Calculated properties

With rev-vdW-DF2, we obtain for the band of the Si-O stretch of OH bonded to Si (mixed with the motion of the slab's own bonds; one mode per cell) at the reacting site before the step O-HfCl3* + H → O-HfCl2* + HCl (earlier: HfCl4 binds at O-H and loses Cl as HCl) on α-cristobalite SiO2(101) surface with 4.9 single silanol groups per nm² (computational cell 1.6 nm² in area) a mean length of the stretching bonds of 1.647 Å.

Calculations on the band of the antisymmetric Si-N stretch of N bonded to three Si (mixed with the skeletal bend at Si bonded to four N and Si; one mode per cell) at the reacting site after the step N-H* + SiMe3(NMe2) → N-SiMe3* + HNMe2 on amorphous Si3N4 with 4.3 NH2/nm² and 4.3 NH/nm² (computational cell 1.2 nm² in area) with DFT (PBEsol) (remark: one small patch, and a learned potential made the glass; the product may have lower forms) yield a mean length of the stretching bonds of 1.741 Å.

Calculations on the band of the antisymmetric Ru-O stretch of O bonded to C and three Ru (mixed with the skeletal bend at Ru bonded to O and 9 Ru; 2 modes per cell) at the reacting site before the step OMe* → O* + CH3* (earlier: OMe is adsorbed alone) on bare Ru(0001) (1.0 nm² cell) with r²SCAN+rVV10 yield a mean length of the stretching bonds of 2.148 Å, a Cartesian force constant between the bond's two atoms (along the bond) of 5.2 eV/Å² and a share of the named motion in the band of 68 %.

Calculations on the band of the C-H stretch of CH2 bonded to two C (the higher in wavenumber of 2 such; one mode per cell) at the reacting site after the step Ru(chd)(CO)3 → Ru(chd)(CO)2* + CO (chd = 1,3-cyclohexadiene) on (0001)-oriented α-Al2O3 with a hydroxylated surface (15.3 bridging OH sites/nm²) (computational cell 1.4 nm² in area) with rev-vdW-DF2 (remark: the product may have lower forms) yield a mean length of the stretching bonds of 1.103 Å.